crystal & symmetry & functional & result \\
\hline
YRhGa & Pnma, orthorhombic & r²SCAN & ε$_{2}$^inter(3 eV) 12; ε$_{2}$^inter(5 eV) 7.0 \\
TiNi$_{6}$Zn & P4/mmm, tetragonal & r²SCAN & ε$_{2}$^inter(0.5 eV) 28; ε$_{2}$^inter(0.75 eV) 49; ε$_{2}$^inter(1 eV) 46; ε$_{2}$^inter(1.25 eV) 52; ε$_{2}$^inter(1.5 eV) 57; ε$_{2}$^inter(2 eV) 37 \\
MgOs$_{3}$B$_{4}$ & Cmcm, orthorhombic & r²SCAN & ε$_{2}$^inter(0.5 eV) 34; ε$_{2}$^inter(0.75 eV) 19; ε$_{2}$^inter(1 eV) 8.7; ε$_{2}$^inter(1.25 eV) 8.5; ε$_{2}$^inter(1.5 eV) 12; ε$_{2}$^inter(2 eV) 12 \\
PtBi$_{5}$ & Cm, monoclinic & r2SCAN+rVV10 & ε$_{2}$^inter(3 eV) 15; ε$_{2}$^inter(5 eV) 5.6 \\
Sm$_{9}$Sb$_{5}$O$_{5}$ & P4/n, tetragonal & r²SCAN & ε$_{2}$^inter(0.5 eV) 7.8; ε$_{2}$^inter(0.75 eV) 2.4; ε$_{2}$^inter(1 eV) 2.0; ε$_{2}$^inter(1.25 eV) 1.9; ε$_{2}$^inter(1.5 eV) 2.7; ε$_{2}$^inter(2 eV) 5.8 \\
Ca$_{2}$Au$_{4}$Zn$_{5}$ & Fmmm, orthorhombic & r²SCAN & ε$_{2}$^inter(0.5 eV) 65; ε$_{2}$^inter(0.75 eV) 47; ε$_{2}$^inter(1 eV) 38; ε$_{2}$^inter(1.25 eV) 28; ε$_{2}$^inter(1.5 eV) 19; ε$_{2}$^inter(2 eV) 14 \\
Rh$_{2}$PdSb & P4/mmm, tetragonal & r²SCAN & ε$_{2}$^inter(3 eV) 17; ε$_{2}$^inter(5 eV) 7.6 \\
TaNi$_{4}$Al$_{5}$ & P4/mmm, tetragonal & r²SCAN & ε$_{2}$^inter(0.5 eV) 80; ε$_{2}$^inter(0.75 eV) 33; ε$_{2}$^inter(1 eV) 24; ε$_{2}$^inter(1.25 eV) 19; ε$_{2}$^inter(1.5 eV) 19; ε$_{2}$^inter(2 eV) 16 \\
ScGaSn & Cmcm, orthorhombic & r²SCAN & ε$_{2}$^inter(0.5 eV) 61; ε$_{2}$^inter(0.75 eV) 48; ε$_{2}$^inter(1 eV) 42; ε$_{2}$^inter(1.25 eV) 38; ε$_{2}$^inter(1.5 eV) 31; ε$_{2}$^inter(2 eV) 22 \\
Hf2Ru5ZnB2 & P4/mbm & r²SCAN & ε$_{2}$^inter(3 eV) 21; ε$_{2}$^inter(5 eV) 11 \\
CaPdAu$_{5}$ & I$\bar{4}$m2, tetragonal & r²SCAN & ε$_{2}$^inter(0.5 eV) 25; ε$_{2}$^inter(0.75 eV) 34; ε$_{2}$^inter(1 eV) 50; ε$_{2}$^inter(1.25 eV) 38; ε$_{2}$^inter(1.5 eV) 26; ε$_{2}$^inter(2 eV) 17 \\
CaHfPt2 & P4/mmm & r²SCAN & ε$_{2}$^inter(3 eV) 6.4; ε$_{2}$^inter(5 eV) 11 \\
Sc$_{2}$WRu$_{3}$ & P$\bar{3}$m1, trigonal & r²SCAN & ε$_{2}$^inter(3 eV) 24; ε$_{2}$^inter(5 eV) 16 \\
Rh$_{5}$ZnIn$_{4}$ & P4/mmm, tetragonal & r²SCAN & ε$_{2}$^inter(3 eV) 11; ε$_{2}$^inter(5 eV) 8.2 \\
Li2PtAl & F-43m & r²SCAN & ε$_{2}$^inter(0.5 eV) 17; ε$_{2}$^inter(0.75 eV) 22; ε$_{2}$^inter(1 eV) 39; ε$_{2}$^inter(1.25 eV) 23; ε$_{2}$^inter(1.5 eV) 15; ε$_{2}$^inter(2 eV) 5.6 \\
BaZn5Ga7 & Imm2 & r²SCAN & ε$_{2}$^inter(3 eV) 11; ε$_{2}$^inter(5 eV) 2.4 \\
Ti$_{2}$PtP$_{2}$ & P6$_{3}$/mmc, hexagonal & r²SCAN & ε$_{2}$^inter(0.5 eV) 50; ε$_{2}$^inter(0.75 eV) 46; ε$_{2}$^inter(1 eV) 36; ε$_{2}$^inter(1.25 eV) 29; ε$_{2}$^inter(1.5 eV) 27; ε$_{2}$^inter(2 eV) 18 \\
FeRhPtCu & F$\bar{4}$3m, cubic & r²SCAN & ε$_{2}$^inter(0.5 eV) 22; ε$_{2}$^inter(0.75 eV) 23; ε$_{2}$^inter(1 eV) 38; ε$_{2}$^inter(1.25 eV) 47; ε$_{2}$^inter(1.5 eV) 31; ε$_{2}$^inter(2 eV) 36 \\
MgNi$_{3}$Si$_{2}$ & P6/mmm, hexagonal & r²SCAN & ε$_{2}$^inter(0.5 eV) 35; ε$_{2}$^inter(0.75 eV) 18; ε$_{2}$^inter(1 eV) 21; ε$_{2}$^inter(1.25 eV) 25; ε$_{2}$^inter(1.5 eV) 20; ε$_{2}$^inter(2 eV) 21 \\
Sc$_{2}$Rh$_{5}$Sb & Pbam, orthorhombic & r²SCAN & ε$_{2}$^inter(0.5 eV) 66; ε$_{2}$^inter(0.75 eV) 37; ε$_{2}$^inter(1 eV) 29; ε$_{2}$^inter(1.25 eV) 19; ε$_{2}$^inter(1.5 eV) 26; ε$_{2}$^inter(2 eV) 29 \\
Fe$_{2}$WAl & P4/mmm, tetragonal & r²SCAN & ε$_{2}$^inter(3 eV) 17; ε$_{2}$^inter(5 eV) 13 \\
TiV2Rh9 & P4/mmm & r²SCAN & ε$_{2}$^inter(3 eV) 23; ε$_{2}$^inter(5 eV) 6.1 \\
ScZr$_{4}$N$_{5}$ & I4/m, tetragonal & r²SCAN & ε$_{2}$^inter(3 eV) 0.72; ε$_{2}$^inter(5 eV) 5.4 \\
Ti2Nb6Rh & C2/m & r²SCAN & ε$_{2}$^inter(3 eV) 17; ε$_{2}$^inter(5 eV) 14 \\
Ca$_{2}$MgZn$_{4}$Al$_{3}$ & P$\bar{4}$m2, tetragonal & r²SCAN & ε$_{2}$^inter(0.5 eV) 50; ε$_{2}$^inter(0.75 eV) 32; ε$_{2}$^inter(1 eV) 16; ε$_{2}$^inter(1.25 eV) 16; ε$_{2}$^inter(1.5 eV) 15; ε$_{2}$^inter(2 eV) 18 \\
Cu$_{3}$Si (tricopper silicide) & Pmmn, orthorhombic & r²SCAN & ε$_{2}$^inter(0.5 eV) 67; ε$_{2}$^inter(0.75 eV) 26; ε$_{2}$^inter(1 eV) 15; ε$_{2}$^inter(1.25 eV) 8.7; ε$_{2}$^inter(1.5 eV) 5.8; ε$_{2}$^inter(2 eV) 7.3 \\
Hf$_{10}$Sn$_{7}$ & P$\bar{3}$1m, trigonal & r²SCAN & ε$_{2}$^inter(0.5 eV) 66; ε$_{2}$^inter(0.75 eV) 30; ε$_{2}$^inter(1 eV) 26; ε$_{2}$^inter(1.25 eV) 24; ε$_{2}$^inter(1.5 eV) 21; ε$_{2}$^inter(2 eV) 18 \\
AuZr$_{2}$O$_{2}$ & I4/mmm, tetragonal & r²SCAN & ε$_{2}$^inter(0.5 eV) 20; ε$_{2}$^inter(0.75 eV) 17; ε$_{2}$^inter(1 eV) 20; ε$_{2}$^inter(1.25 eV) 24; ε$_{2}$^inter(1.5 eV) 12; ε$_{2}$^inter(2 eV) 5.2 \\
NbCoGa & P$\bar{6}$2m, hexagonal & r²SCAN & ε$_{2}$^inter(3 eV) 29; ε$_{2}$^inter(5 eV) 9.5 \\
Ti$_{6}$RhAs$_{2}$ & P$\bar{6}$2m, hexagonal & r²SCAN & ε$_{2}$^inter(0.5 eV) 62; ε$_{2}$^inter(0.75 eV) 44; ε$_{2}$^inter(1 eV) 34; ε$_{2}$^inter(1.25 eV) 40; ε$_{2}$^inter(1.5 eV) 35; ε$_{2}$^inter(2 eV) 24 \\
UAuSi & P$\bar{6}$m2, hexagonal & r²SCAN & ε$_{2}$^inter(3 eV) 11; ε$_{2}$^inter(5 eV) 11 \\
NbNi$_{12}$Ge$_{3}$ & P4/mmm, tetragonal & r²SCAN & ε$_{2}$^inter(0.5 eV) 34; ε$_{2}$^inter(0.75 eV) 57; ε$_{2}$^inter(1 eV) 61; ε$_{2}$^inter(1.25 eV) 61; ε$_{2}$^inter(1.5 eV) 54; ε$_{2}$^inter(2 eV) 26 \\